DFT results

Q: What does DFT-PBEsol give for Cu6AlPb (Pmm2)?
A: The calculated density is 9.466 g/cc, the mean distance to the closest neighbouring atom is 2.542 angstrom, the lattice constant a is 4.211 angstrom, the lattice parameter b is 5.589 angstrom, the cell length c is 4.588 angstrom and the Pb-site bond length averaged over the 12 nearest neighbours is 2.765 angstrom.

Task: estimate the PBE0@PBE result for GaAlN2 (P4/mmm) (+1.6% biaxial strain in the (001) plane, other dimensions held).
Answer: calculated electronic band gap 2.85 eV

Task: estimate the GFN1-xTB (tight binding) result for In₂AlP₂As (I4̄m2, tetragonal).
Answer: average volume per atom 24.8 Å³/atom

Task: estimate the DFT-r2SCAN result for B2 TiPt (Pm-3m) (remark: without LO-TO splitting).
Answer: ω_max(Γ) 143 cm^-1

Q: What does GFN1-xTB (tight binding) give for GaB3As4 (Imm2) (at 3 GPa) (remark: doubtful: it relaxed to a cell whose proportions differ from the given one's by over 8%)?
A: The calculated electronic band gap is 0.00 eV.

Task: estimate the DFT-PBE result for HfZr₂SiO₈ (I4̄, tetragonal) (at 15 GPa) (remark: doubtful).
Answer: electron effective mass 1.40 m0

Q: What does DFT-PBE give for Mn₄FeGe₃ (P3̄1m, trigonal)?
A: The E_f is -0.10 eV/atom.

Task: estimate the MACE-MPA-0 (machine-learned potential) result for spinel magnesium cobaltite (initial space group I41/amd).
Answer: bulk elastic modulus 150 GPa